Calculated properties

With r²SCAN, we obtain for cesium zinc titanium oxide (Cs2ZnTiO4) in I-4 a bulk modulus B_0 of 58 GPa. Calculations on La3BiThO4Te in Pm with HSE06 yield a computed E_g^dir of 0.95 eV and a mass per unit volume of 7.89 g/cm3. With r²SCAN, we obtain for the (100) face of zinc sulfide (Zn2S) in Pa-3 (remark: perhaps lowered by a distortion) a surface formation energy of 0.17 J m⁻². With r²SCAN, we obtain for the (121) surface of LiCoB4 in Pbam a surface formation energy of 1.98 J m⁻². Calculations on Be2GeS4 in I-42m with r²SCAN yield a cell volume per atom of 17.6 A^3/atom. Calculations on CsNbO2F2 in Pc with r²SCAN yield a net magnetization of 0.00 μ_B/atom. Calculations on KAl3GeSb2 in Pnnm (temperature: 300, mass of: K, mass: 133.0) with Boltzmann equation in r²SCAN, with K's mass set to 133 yield an average lattice thermal conductivity at 300 K (BTE, r2SCAN) with the atomic mass of one element changed of 3.34 W/(m K), a lattice thermal conductivity along the most conductive direction at 300 K (BTE, r2SCAN, atomic mass of one element changed) of 5.57 W/(m K), a lowest directional κ_L at 300 K (r2SCAN, phonon BTE, mass of one element altered) of 1.80 W/(m K), a r2SCAN-BTE phonon thermal conductivity anisotropy factor (highest/lowest direction) at 300 K after changing the atomic mass of one element of 3.09, a direction-averaged κ_L at 300 K without isotope scattering (r2SCAN phonon BTE, modified atomic mass for one element) of 3.41 W/(m K) and a r²SCAN BTE mode-averaged phonon linewidth normalized by frequency at 300 K with mass substitution on one element of 0.93 %. With r²SCAN, we obtain for KBaBiNbO6 in F-43m a net magnetization of 0.00 μ_B/atom. With HSE06, we obtain for AgCdGa6Te10 in C2 a computed E_g^dir of 1.80 eV. With HSE06, we obtain for hafnium titanium oxide (HfTi2O6) in Pbcn a computed E_g^dir of 4.87 eV. Calculations on the (01-12) face of hafnium titanium carbide (HfTi2C3) in P-3m1 with r²SCAN yield a surface formation energy of 1.76 J m⁻². Calculations on HgB2Se2 in P-3m1 with HSE06 yield a computed E_g^dir of 1.32 eV. Calculations on NaLiGa2 in Cmcm (no spin) with r²SCAN+rVV10 yield a cell volume per atom of 17.8 A^3/atom. Calculations on NaLi2Sn intermetallic in Fm-3m with r²SCAN, from the optical spectrum yield a Drude plasma energy ħω_p of 4.97 eV. Calculations on TiTe5 in Cmcm with r²SCAN+D4 yield a net magnetization of 0.00 μ_B/atom. With r²SCAN, we obtain for the Sr3LaTiNb3O12(01-12) surface in R-3m a surface formation energy of 1.36 J m⁻². Calculations on NiPtO3 in Pna21 with r²SCAN+U yield a formation energy of -0.90 eV per atom. Calculations on tantalum molybdenum nitride (Ta2MoN3) in P-62m with r²SCAN yield a mass per unit volume of 13.10 g/cm3, an atomization energy per atom of 7.01 eV per atom and a total density of states (TDOS) at E_F of 0.465 per eV per atom. Calculations on Ga3Mo4Se10S in P3 with r²SCAN+rVV10 yield a net magnetization of 0.00 μ_B/atom. Calculations on scandium hafnium oxide (Sc2HfO5) in C2/m with r²SCAN yield a formation energy of -3.74 eV per atom. Calculations on magnesium cadmium arsenide (MgCd5As4) in Pmmn with HSE06 yield a computed E_g^dir of 0.34 eV. Calculations on gadolinium tungsten oxide (Gd2W3O12) in P213 with r²SCAN (remark: without LO-TO splitting) yield a highest-frequency Γ mode without LO–TO splitting of 1010 cm^-1. With r²SCAN+rVV10, we obtain for the Cs4Te3S3(101) surface in P21/m a surface formation energy of 0.24 J m⁻². Calculations on calcium gallium arsenide (CaGa4As4) in P-3m1 with r²SCAN, Reuss's bound at 300 K yield a r2SCAN Reuss-averaged bulk modulus at 300 K of 62.9 GPa.